Formula & System & Method & Remark & Most-stable-site segregation energy, bulk CoSi2 same-site reference, negative when bound [eV] \\
\hline
Ti substituted on the Si site at the CoSi2 (fluorite) Σ3 (112)[1-10] symmetric tilt boundary & 0.96 solute atoms per nm² & RPBE & not checked against measurements & -0.61 \\